With rev-vdW-DF2, we obtain for the MoOF3 adsorbate on Mo(111) (remark: some starts fell apart, so it may be short-lived) a nearest-neighbour distance from adsorbate Mo to surface Mo of 2.51 Å, a nearest-neighbour F_ads–Mo_surf distance of 2.06 Å, a nearest-neighbour O_ads–Mo_surf distance of 2.07 Å, a d_max(Mo-F) within the adsorbate of 2.32 Å and a Mo-O bond length of the adsorbed species of 1.98 Å.